{"compound": "MgMnAu3Sn", "space_group": "R3m", "method": "DFT (PBEsol)", "remark": "not the ground state", "ΔEf [eV/atom]": -0.08}
{"compound": "Rb4BeAs2", "space_group": "R-3m, rhombohedral", "method": "DFT (r2SCAN)", "ΔEf [eV/atom]": -0.54}
{"compound": "Rb2ZnH4", "space_group": "I4/mmm, tetragonal", "method": "AM05", "ΔEf [eV/atom]": -0.16}
{"compound": "Mg4Te5O3", "space_group": "R3, rhombohedral", "method": "rMS-RPBEl", "ΔEf [eV/atom]": -0.91}